Computed values

[PBEsol] Ca3LaCd4Si4 in No. 12: bulk modulus = 53 GPa
[PBEsol] Cs2PdH6 in No. 225: bulk modulus = 13 GPa
[MACE-MPA-0 (machine-learned potential)] Ti2TaAlC2 in No. 156: bulk modulus = 172 GPa
[PET-MAD-S 1.6 (machine-learned potential)] Rb2NaIrCl6 in No. 87: bulk modulus = 27 GPa
[BEEF-vdW] RuPd3 in Pm-3m: bulk modulus = 179 GPa
[PBEsol] PdAl4Si in No. 123: bulk modulus = 98 GPa
[PET-OMat-S (machine-learned potential)] IrCoGeSi in No. 31 (remark: doubtful: it relaxed to a cell whose proportions differ from the given one's by over 8%): bulk modulus = 173 GPa
[PET-OMat-S (machine-learned potential)] SrMnRhP2 in I-4m2: bulk modulus = 75 GPa
[PBEsol] TaNb2Ru3Ni3Cu3 in No. 2: bulk modulus = 239 GPa
[PET-OMat-S (machine-learned potential)] AuCuIn2Te4 in No. 121: bulk modulus = 42 GPa
[PBEsol] HfZrN2 in No. 51: bulk modulus = 272 GPa
[PBEsol] LiTi2Ir3 in P4/mmm: bulk modulus = 210 GPa
[PBEsol] BeZn2SeTeS in No. 8: bulk modulus = 66 GPa
[PET-OMat-S (machine-learned potential)] Ag2CuSn in P4/mmm: bulk modulus = 80 GPa
[MACE-MPA-0 (machine-learned potential)] Cd3Zn3S4Se2 in No. 156: bulk modulus = 54 GPa
[PBEsol] FeCu2Al4 in No. 139: bulk modulus = 130 GPa
[r2SCAN] MgCd2O3 in No. 164: bulk modulus = 153 GPa
[PBEsol] BaRhAs2 in No. 166: bulk modulus = 81 GPa
[HSE06+D3(BJ)] In2Si4O11 in No. 2: bulk modulus = 69 GPa
[PBEsol] Ta4V2C3 in No. 156: bulk modulus = 255 GPa
[PET-MAD-S 1.6 (machine-learned potential)] Ti3CuN2 in No. 194: bulk modulus = 186 GPa
[PBEsol] Y4ZrCu in P4/mmm: bulk modulus = 54 GPa
[MACE-MPA-0 (machine-learned potential)] FeScF6 in No. 148: bulk modulus = 34 GPa
[PET-OMat-S (machine-learned potential)] VMnAl2 in No. 216: bulk modulus = 145 GPa